First-principles data

LDA predicts that the (110) face of MgSc4Al5 in No. 123 (d_slab = 6.7 Å) has a density of states within about 0.2 eV of the Fermi level of 0.823 states/eV per atom.

HSE06 predicts that Ti2InS in No. 160 has a density of states within about 0.2 eV of the Fermi level of 0.524 states/eV per atom and a mean Fermi velocity of 3.646 10⁵ m/s.

r2SCAN predicts that the (11-20) face of IrO3 (iridium trioxide) in No. 167 (d_slab = 7.2 Å) has a density of states within about 0.2 eV of the Fermi level of 0.492 states/eV per atom.

LDA predicts that the (10-10) face of MnAl6Si2 in No. 189 (d_slab = 11.8 Å) (remark: doubtful) has a density of states within about 0.2 eV of the Fermi level of 0.479 states/eV per atom.

r2SCAN predicts that the (10-10) face of WCo in No. 194 (d_slab = 12.4 Å) has a density of states within about 0.2 eV of the Fermi level of 0.850 states/eV per atom.

PBEsol predicts that Sr2PdAg in Fm-3m has a density of states within about 0.2 eV of the Fermi level of 0.501 states/eV per atom, a mean Fermi velocity of 6.341 10⁵ m/s, a shear modulus (Hill average) of 18.57 GPa, a Young's modulus (Hill average) of 48.39 GPa, an elastic constant C11 of 65.37 GPa and an elastic constant C12 of 28.61 GPa.

BEEF-vdW predicts that MnFe3 in No. 139 (remark: doubtful) has a density of states within about 0.2 eV of the Fermi level of 0.838 states/eV per atom, a mean Fermi velocity of 2.992 10⁵ m/s, a spin polarisation near the Fermi level of -29.94 % and a largest spin moment on one atom of 2.055 μB.

EV93 predicts that the (101) face of BaAl2Ge2 in No. 139 (d_slab = 16.1 Å) has a density of states within about 0.2 eV of the Fermi level of 0.265 states/eV per atom.

LDA gives the (110) face of AuCuSi in No. 216 (d_slab = 10.1 Å) (remark: doubtful) a density of states within about 0.2 eV of the Fermi level of 0.402 states/eV per atom.

vdW-DF-cx gives the (010) face of Pd4Te in No. 43 (d_slab = 6.6 Å) a density of states within about 0.2 eV of the Fermi level of 0.775 states/eV per atom.

HSE12s gives the (101) face of VW4Si3 in No. 140 (d_slab = 10.7 Å) a density of states within about 0.2 eV of the Fermi level of 0.523 states/eV per atom.

r2SCAN predicts that a thin (100)-oriented layer of Ta4WC5 (~14 Å thick ({211} of the parent cubic lattice), outermost Ta replaced by Hf) has a density of states within about 0.2 eV of the Fermi level of 0.325 states/eV per atom.

LDA predicts that CsCl-type iron monosilicide has a density of states within about 0.2 eV of the Fermi level of 0.351 states/eV per atom and a mean Fermi velocity of 1.926 10⁵ m/s.

r2SCAN predicts that Ta3V2Mo3 in No. 71 has a density of states within about 0.2 eV of the Fermi level of 0.815 states/eV per atom.

PBEsol predicts that CoNiCu2 in No. 160 has a density of states within about 0.2 eV of the Fermi level of 0.907 states/eV per atom, a mean Fermi velocity of 3.290 10⁵ m/s, a spin polarisation near the Fermi level of -62.41 %, a shear modulus (Hill average) of 81.66 GPa, a Young's modulus (Hill average) of 215.0 GPa and an elastic constant C11 of 337.4 GPa.

r²SCAN+D3(BJ) gives the (100) face of Y5PtSe4 in No. 139 (d_slab = 6.0 Å) (remark: doubtful) a density of states within about 0.2 eV of the Fermi level of 0.648 states/eV per atom.